Calculated properties

According to r2SCAN-D4//ωB97X-D3(BJ), the gas-phase silylation Ni(tmeda)Cl2 + SiHCl3 → Ni(SiCl3)(tmeda)Cl + HCl (tmeda: tetramethylethylenediamine) (remark: not checked against measurements; a ground state's spin is unsure) has a reaction enthalpy at 298 K of 82.9 kJ/mol.

At the transition-state theory on r2SCAN+rVV10 with RPBE's prefactor level, a single Al adatom on Co(0001) under 3% of biaxial tension (remark: not checked against measurements) shows a rate per path of hopping in the easiest direction (25 °C) of 5.5e+09 s⁻¹, a rate per path of hopping in the easiest direction (100 °C) of 1.8e+10 s⁻¹ and a rate per path of hopping in the easiest direction (250 °C) of 7.1e+10 s⁻¹.

According to HSE06-D3(BJ) on r2SCAN+rVV10 geometries, one F atom on freestanding graphene with a 21.8° 5-7 tilt boundary (remark: r2SCAN+rVV10 missed the one such barrier measured; bonds of the sheet break open; partly strain, at r2SCAN+rVV10's lattice constant) has an energy relative to the free atom (at the transition state for passing through) of 3.39 eV, an energy relative to ½ F2 (at the transition state for passing through) of 4.14 eV and an energy relative to an adatom on the pristine sheet (at the transition state for passing through) of 4.63 eV.

According to ωB97X-D3(BJ), the formation of RhH(PH2)Cl(CO)2 from RhCl(CO)2 and PH3 by gas-phase oxidative addition (remark: a species has a lower, rearranged form; the bond is only partly broken in the product) has a reaction entropy at 298 K and 1 bar of -149.0 J/(mol K) and a zero-point contribution to the reaction enthalpy of 4.5 kJ/mol.

At the HSE06 level, Cl added to a Ga dangling bond backed by two As and one O, near the interface between Al2O3 and the cation-terminated (001) face of In0.5Ga0.5As (in In0.5Ga0.5As, 0.3 Å from the lower cation-terminated In0.5Ga0.5As(001)/Al2O3 interface (no. 2)) (remark: one site in one model; shallow levels aren't counted; a lower structure may be missing; the passivant also bonds to other atoms) shows a stable charge across the gap of In0.5Ga0.5As of 0.00 e.

At the HSE06-D3(BJ)//r2SCAN+rVV10 level, the etch step (*Ge)Ge(OH)3 + H2O(g) + NH3(g) → *GeH + Ge(OH)4(g) + NH3(g) (H2O breaking the last Ge-Ge back bond, with NH3 as the proton's relay; once the site has reacted with 2 H2O) on H-terminated Ge(110) (one H per surface Ge atom) (1.36 nm² supercell) (remark: r2SCAN+rVV10 missed its lab check on barriers; may include the relief of strain in an etched pit) shows a reverse barrier (from an intermediate) of 1.35 eV.

According to r2SCAN ΔSCF, an O atom (of a hydroxyl; neighbours Zn at 1.94 Å (which has 4 O), Zn at 2.08 Å (4 O), Zn at 2.20 Å (4 O); H at 0.968 Å; 0.97 Å from the defect) at interstitial H (charge +1; as a hydroxyl; nearest metals Zn at 2.3 Å, Zn at 2.4 Å, Zn at 2.4 Å, Zn at 2.6 Å and Ga at 3.6 Å) in amorphous Ga-Zn oxide (Ga:Zn = 1:1) (remark: a learned potential made the glass; without the cell's charged background, about 0.2 eV higher per unit of positive charge) has a core-level O 1s binding-energy shift (relative to its element's mean in the defect-free film) of 1.70 eV.

According to r2SCAN ΔSCF on HSE06+D3(BJ) geometries, an Al atom (bonded to 5 O at 1.83 to 1.99 Å; 1.8 Å from the defect's centre; 2.2 Å into the amorphous Al2O3 from the interface) at an O dangling bond (backed by one Al) (charge -1; 1.4 Å into the amorphous Al2O3 from the interface) in a stack of a-Al2O3-coated WSe2 monolayer (remark: atoms' shifts narrowly missed their lab check; one small model of the interface; includes a wider rearrangement of the stack; a bond of the stack has broken; the frozen core made Al's shifts 12% off in test molecules) has a core-level Al 2p binding-energy shift (relative to the mean line inside the amorphous Al2O3 without the defect) of -0.05 eV.

At the HSE06 level, Sc on Si's site next to interstitial C in 4H-SiC in P63mc (4H polytype, charge -2, spin 1/2, on the quasi-cubic site of Si, about Cs symmetry, nucleus: Sc with 5 C at 2.09 to 2.17 Å, part of the defect, 2.09 Å from the atom with the most spin) (remark: transition-metal guests' couplings missed their lab check) shows a principal ⁴⁵Sc hyperfine value (smallest in size) of 22.7 MHz, a principal ⁴⁵Sc hyperfine value (middle in size) of -26.4 MHz, a principal ⁴⁵Sc hyperfine value (largest in size) of -45.7 MHz and a core-polarization part of the isotropic ⁴⁵Sc hyperfine coupling of -19.6 MHz.

At the DD-RSH-CAM level, calcium substituting for yttrium (CaY) in rhombohedral YOF (remark: the carriers may be the host's own; a charge may not be stable; the host's gap may be too wide; this method missed its lab check) shows a transition level above valence band (+2/+1) of 2.33 eV and a transition level below conduction band (+2/+1) of 6.20 eV.

At the r2SCAN level, the niobium–nitrogen complex (NbW–NS) in tungstenite (WS2) in No. 194 (2H polytype, at the measured lattice, charge 0, Cs symmetry, local vibrational mode: the 3rd highest of 5) shows a share of the mode's kinetic energy (on the defect's N) of 0.94, a share of the mode's kinetic energy (on a Nb 2.04 Å from the defect's N) of 0.02 and an angle of the motion from the c axis (for the defect's N) of 75 degrees.

According to PBEsol, TiSi2 in No. 180 (C40-type, sheared along [-12-1-3] on the (11-21) plane, remaining stresses relaxed to zero) has a true shear stress (at 1.4% shear strain) of 1.65 GPa, a true shear stress (at 3.5% shear strain) of 4.07 GPa, a true shear stress (at 7% shear strain) of 7.79 GPa, a true shear stress (at 10.5% shear strain) of 10.7 GPa, a true shear stress (at 14% shear strain) of 12.5 GPa and a true shear stress (at 17.5% shear strain) of 13.7 GPa.

According to ωB97M-V/SMD//B3LYP-D4, aqueous-phase rupture of the Zr–N linkage in ZrF3-NH2, a molecular model of surface-oxidised zirconium nitride, by H2O2 whose O–O bond stays unbroken (1 M etchant, 3 more waters treated explicitly, bond from the metal to the incoming group forms first) (remark: this method missed its lab check; includes the metal's uptake of water; the metal may hold too few waters) has an electronic energy of the product complex relative to the separated reactants of -236.7 kJ/mol.

According to r2SCAN on r2SCAN+rVV10 geometries, a surface Al atom (bonded to 3 N, and to C of the adsorbate; 1.8 Å below the adsorbate-free surface's top heavy atom) beside reacted GaMe3 (split into C2H6Ga (on Al and F) and CH3 (on Al)) on partially F-terminated AlN(0001) (three F to every four top Al atoms) (adsorbed at a surface density of 1.00 × 10¹⁴ per cm²) (remark: the slab has an unscreened polarization field; other products may be lower) has a Bader charge of Al (ground state) of 2.40 e and a Bader charge of Al (with the core hole, counting its charge) of 2.59 e.

According to r2SCAN with a full core hole, an O atom (of a hydroxyl; neighbours Zn at 1.96 Å (which has 4 O), Zn at 2.00 Å (4 O), Zn at 2.21 Å (4 O); H at 0.979 Å; 0.98 Å from the defect) at interstitial H (charge +1; as a hydroxyl; nearest metals Zn at 2.4 Å, Zn at 2.4 Å, Zn at 2.6 Å, Ga at 2.8 Å and Zn at 2.8 Å) in non-crystalline In–Ga–Zn oxide with [In]:[Ga]:[Zn] = 1:3:6 (remark: such values missed their lab check; a learned potential made the glass; includes a lasting rearrangement of the glass) has a shift of the onset of the O K-edge absorption (relative to the same atom without the defect) of 2.26 eV and a shift of the centroid of the O K-edge absorption (relative to the same atom without the defect) of 0.59 eV.

At the DD-r2SCAN level, Ge on P's site in zinc-blende GaP in F-43m (net spin 1 μB at charge 0 and 0 μB at charge -1) (remark: such values missed their lab check) shows an effective phonon energy (charge 0, along the 0/-1 configuration coordinate) of 18 meV, a relaxation energy (charge -1, from the geometry of charge 0) of 0.18 eV, a Huang Rhys factor (charge -1, from the geometry of charge 0) of 6.6, an effective phonon energy (charge -1, along the 0/-1 configuration coordinate) of 25 meV and an emission width at 0 K (electron capture at charge 0) of 0.18 eV.

According to optB86b-vdW on r2SCAN geometries, a niobium interstitial (Nb_i) in Mo3Si in No. 223 (remark: not checked against measurements; it pushes an atom of Mo off its site) has a solution energy (against bulk Nb) of 6.99 eV.

According to HSE06 at r2SCAN's lattice, Cu on Zn's site next to Si on Zn's site in wurtzite ZnO in P63mc (charge +1, C1 symmetry, local vibrational mode: the 3rd highest of 6) (remark: its lab check passed, but had no case like this) has a harmonic wavenumber of 823 cm-1.

According to PBEsol, the gallium–vacancy pair (VAu–GaAu) in Au (in the lowest-energy configuration along its migration path) (remark: a rival form or path lies close; this method missed its lab check) has a lowest principal value of the elastic dipole (positive if it expands the crystal) of -9.6 eV, a middle principal value of the elastic dipole (positive if it expands the crystal) of -9.3 eV and a highest principal value of the elastic dipole (positive if it expands the crystal) of -9.1 eV.

At the r2SCAN level, the lithium–zirconium complex (Li_i–Zr_Si) in quartz (SiO2) in No. 154 (overall spin moment 0 μB when the defect charge is +1, 1 μB when it is 0) (remark: such values missed their lab check) shows a relaxation energy (charge +1, from the geometry of charge 0) of 1.26 eV, a Huang Rhys factor (charge +1, from the geometry of charge 0) of 37, an effective phonon energy (charge +1, along the +1/0 configuration coordinate) of 27 meV, an effective phonon energy (charge 0, along the +1/0 configuration coordinate) of 29 meV and an emission width at 0 K (hole capture at charge 0) of 0.60 eV.

At the r2SCAN with semicore states level, an In atom (bonded to 5 O at 2.05 to 2.23 Å) in non-crystalline In–Ga–Zn oxide with [In]:[Ga]:[Zn] = 2:3:1 (undefected host, quenched structure no. 3) (remark: such values missed their lab check, which had only other elements; a learned potential made the glass) shows a quadrupole coupling C_Q of ¹¹⁵In of 198 MHz.

At the rev-vdW-DF2 level, the transition state for H penetration into the Ru(10-10) surface (10.1 at./nm² of adsorbed H (7 per simulation cell), path linking the weakest-bound atom's most stable surface and subsurface (to 2.15 Å depth) sites, others as surface spectators) shows a height of H above the clean surface's top atoms of -0.61 Å, a distance from H to the nearest Ru of 1.69 Å, a distance from H to the nearest other H of the layer of 2.67 Å and a Bader charge of H of -0.20 e.

According to r2SCAN-D4//ωB97X-D3(BJ), the gas-phase oxidative addition WCp2 + Cl2 → WCp2Cl2 (remark: the same calculation in ωB97M-V missed its lab check on transition metals' reaction enthalpies; strong spin-orbit coupling is left out) has a reaction enthalpy at 298 K of -452.3 kJ/mol.

According to HSE06, a Si vacancy near the interface of HfSiO4 on Si(001) (4.6 Å into the Si from interface 1, the upper (001) face of Si against HfSiO4, at a site bonded to 4 Si) (remark: one site in one model) has a net spin moment (charge state +1) of 1 μB, a shortest distance across the vacancy, Si-Si (charge state +1) of 2.74 Å and a largest Hirshfeld spin of one atom, on Si (charge state +1) of 0.43 μB.

At the HSE06 level, Ca on Zr's site next to Cl on O's site in monoclinic ZrO2 in P21/c (charge 0, spin 1/2, on the O site with 3 Zr at a mean 2.09 Å, about C1 symmetry, nucleus: O with 3 Zr at 2.06 to 2.18 Å, 2.44 Å from the atom with the most spin) (remark: this charge is never the stable one) shows a principal ¹⁷O hyperfine value (smallest in size) of -7.82 MHz, a principal ¹⁷O hyperfine value (middle in size) of -8.29 MHz, a principal ¹⁷O hyperfine value (largest in size) of -53.6 MHz and a core-polarization part of the isotropic ¹⁷O hyperfine coupling of 12.7 MHz.

At the ωB97M-V/SMD//B3LYP-D4 level, the second intermediate in the aqueous cleavage of the Hf-N bond of HfF3-NHHf(OH)3 (a cluster model of the oxidised surface of a nitride of Hf) by HF2⁻ (3 further explicit waters, etchant at 1 mol/L, a path on which the metal first binds the new group; at this point: with the bond whole and a new group other than water on the metal) shows a Hf-N Wiberg bond order (bond to the leaving group) of 0.45, an intrinsic atomic orbital charge on the central Hf of 1.86 e and an intrinsic atomic orbital charge on the leaving N of -1.01 e.

At the HSE06 on r2SCAN geometries level, a Zn atom (bonded to 4 O; 3.72 Å from the defect) at an O vacancy (charge 0; the missing O was bonded to 1 In and 3 Zn; nearest metals Zn at 1.3 Å, Zn at 1.5 Å, Zn at 2.1 Å, In at 2.6 Å and In at 3.4 Å) in amorphous InZnO_x (In/Zn = 1/5) (remark: such values missed their lab check; a learned potential made the glass; includes a lasting rearrangement of the glass) shows a quadrupole coupling C_Q of ⁶⁷Zn of 20.4 MHz.

At the rev-vdW-DF2 level, SiHI2 adsorbed on Si-terminated tetragonal WSi2(112) precovered with 4.8 CH3 per nm² (1.24 nm² surface supercell) (remark: this method missed its lab check on clean surfaces; the surface itself rearranges; the layer rearranges into a higher form than its reference, and a lower one may exist; an adsorbed state may be short-lived) shows a change in adsorption energy from the clean surface (positive if weaker) of 1.17 eV.

According to r2SCAN+rVV10, a short-circuited Ru(0001)/ZrO2(001)/Ru(0001) capacitor with a polar Pca2_1 film (8 cation planes thick, hcp Ru strained to fit the film, abrupt single-domain model, polarization counted from cubic fluorite, polarized from bottom to top, with one O moved from the film's outermost layer into the electrode at the top interface, one per 80 Å², neutral cell, planes counted from the interface that the polarization points away from) (remark: not checked against measurements; the electrode is strained by up to 5.5%) has a defect-induced band shift relative to the Fermi level in cation plane 7 of -0.31 eV and a defect-induced band shift relative to the Fermi level in cation plane 8 of -0.17 eV.

At the r2SCAN+rVV10 with HSE06 band edges level, iridium substituting for aluminum (IrAl) in ordered AlSb0.75As0.25 in No. 215 (alloy with an ordered atomic arrangement) shows a lowest stable charge of -1 e.

According to LAK on r2SCAN geometries, an In atom (bonded to 6 O at 2.08 to 2.61 Å) in non-crystalline In–Ga–Zn oxide with [In]:[Ga]:[Zn] = 3:1:1 (undefected host, quenched structure no. 7) (remark: such values missed their lab check, which had only other elements; a learned potential made the glass) has a quadrupole coupling C_Q of ¹¹⁵In of 278 MHz.

At the RPBE level, Sn-doped Σ3 (111)[1-10] symmetric tilt grain boundary of fcc Ir (0.77 nm² per solute atom) (remark: only its sign in r2SCAN was checked against measurements) shows a Rice-Wang change in the work of separation per solute atom (negative if embrittling) (solute left where the cleavage finds it) of -1.85 eV.